Computed values

Compound, Space group, System, Functional, Mean outward displacement of first-shell atoms from the defect site [Å], Maximum atomic displacement in the host lattice [Å]
cubic Zn4RhSc, F-43m, "neutral Rh vacancy defect, 24-atom host supercell", DFT-r2SCAN, 0.011, 0.037
tetragonal Cu3AgSr2Sb4, P-4m2, "neutral Sr vacancy defect, 40-atom host supercell", DFT-r2SCAN, -0.018, 0.050
triclinic BiSn5Cu5Au, P1, "neutral Cu vacancy defect (site 3 of 5), 24-atom host supercell", DFT-r2SCAN, -0.043, 0.093
monoclinic Al5Ga5CdO16, Cm, "neutral O vacancy defect (site 1 of 12), 27-atom host supercell", DFT-HSE06, -0.128, 0.508
Ga3Al5As8, Pm, "neutral Al vacancy (site 3 of 5), 32-atom cell", DFT-r2SCAN, -0.047, 0.077
triclinic AlIn5PSb5, P1, "neutral Sb vacancy defect (site 2 of 5), 36-atom host supercell", DFT-PBEsol, -0.542, 1.767
orthorhombic SnZnAgZr, Pmmm, "neutral Zr on the Zn site, 32-atom host supercell", DFT-r2SCAN, 0.055, 0.105
triclinic Sn3TiS5Se3, P1, "neutral S vacancy defect (site 2 of 5), 24-atom host supercell", r²SCAN+D3(BJ), 0.103, 0.487
monoclinic NbZr2LaO8, C2, "neutral Zr vacancy defect (8-fold site), 24-atom host supercell", DFT-r2SCAN, 0.402, 1.169
RbAlS2, C2, "neutral S vacancy (4-fold site), 32-atom cell", DFT-PBEsol, -0.164, 0.438
trigonal Zn8S5Se2Te, P3m1, "neutral Se vacancy defect (site 1 of 2), 48-atom host supercell", DFT-r2SCAN, -0.321, 0.656
triclinic In7Rh4Y3, P-1, "neutral Rh vacancy defect (9-fold site), 28-atom host supercell", DFT-r2SCAN, 0.009, 0.359
HfSeTe, C2/m, "neutral Te vacancy, 36-atom cell", r²SCAN+D3(BJ), 0.347, 0.368
trigonal Y3SeS2, P-3m1, "neutral Se vacancy defect, 24-atom host supercell", DFT-r2SCAN, -0.077, 0.080
tetragonal Al2InTi9, P4/mmm, "neutral Al vacancy defect, 24-atom host supercell", DFT-r2SCAN, 0.005, 0.036
orthorhombic Al5Ti, Cmmm, "neutral Ti vacancy defect, 36-atom host supercell", DFT-r2SCAN, -0.014, 0.077
monoclinic AlGaPSb, P2/m, "neutral P on the Sb site, 32-atom host supercell", DFT-r2SCAN, -0.215, 0.261
LaMnIn5, P4/mmm, "neutral La-on-Mn antisite, 28-atom cell", DFT-r2SCAN, 0.203, 0.203
tetragonal MnCs3Cl5, I4/mcm, "neutral Cl vacancy defect (next to 6 Cs), 36-atom host supercell", DFT-r2SCAN, 0.128, 0.182
hexagonal Rh2Sc3Mg3, P-62m, "neutral Sc on the Mg site, 24-atom host supercell", DFT-r2SCAN, 0.013, 0.105
rhombohedral In2YKCl6, R3, "neutral In vacancy defect (site 2 of 2), 30-atom host supercell", DFT-r2SCAN, 0.115, 0.914
rhombohedral SnGeBi2Te5, R3m, "neutral Ge on the Sn site, 36-atom host supercell", r²SCAN+rVV10, -0.104, 0.104
monoclinic InScYN3, P2/m, "neutral Y vacancy defect, 24-atom host supercell", DFT-r2SCAN, 0.097, 0.119
orthorhombic Al2Ga3InN6, C222, "neutral In on the Ga site (site 2 of 2), 24-atom host supercell", DFT-r2SCAN, 0.150, 0.157
hexagonal InZr4SiC2, P-6m2, "neutral Zr vacancy defect (site 2 of 2), 32-atom host supercell", DFT-r2SCAN, 0.152, 0.167
tetragonal Ag2AuGeSe4, I-4, "neutral Ag on the Ge site, 32-atom host supercell", DFT-r2SCAN, 0.140, 0.280
tetragonal Ga3AuSc4, P4/mmm, "neutral Au on the Ga site (site 1 of 2), 32-atom host supercell", DFT-r2SCAN, 0.016, 0.098
monoclinic PtSnHfSe6, Cm, "neutral Se vacancy defect (next to 1 Hf and 2 Sn), 27-atom host supercell", r²SCAN+D3(BJ), 0.002, 0.610
Ga6P3As2Sb, Pm, "neutral Sb-on-As antisite (site 1 of 2), 24-atom cell", DFT-r2SCAN, 0.126, 0.146
trigonal AlGa2N3, P31m, "neutral Ga vacancy defect (site 2 of 2), 36-atom host supercell", DFT-r2SCAN, 0.199, 0.209
cubic Ni4PdTi, F-43m, "neutral Ti on the Pd site, 24-atom host supercell", DFT-r2SCAN, 0.003, 0.121
tetragonal Hf4GeSi, I422, "neutral Hf vacancy defect, 24-atom host supercell", DFT-r2SCAN, -0.002, 0.147